formula; space group; case; method; remark; Arrhenius activation energy at 300 °C of the net-transport (not tracer) diffusivity of La (along c) [eV]; log10 of the net-transport (not tracer) diffusivity of La in cm²/s at 100 °C (along c); log10 of the net-transport (not tracer) diffusivity of La in cm²/s at 300 °C (along c); log10 of the net-transport (not tracer) diffusivity of La in cm²/s at 400 °C (along c)
LaSi2; I41/amd, no. 141; no deviation from stoichiometry; RPBE + transition-state theory with r2SCAN vibrations; "the same calculation in r2SCAN missed its lab check on diffusion in compounds; leaves out a mechanism that could be faster; a lower path may exist"; 3.16; -43.2; -28.3; -24.1